Formula, Space group, System, Theory, Volume [Å³ per atom]
SnGe7Se8, Cm, +0.8% biaxial strain in the (001) plane, r2SCAN+rVV10, 24.5
Hf3Ca3Ge2C2, No. 115, -, DFT (r2SCAN), 19.6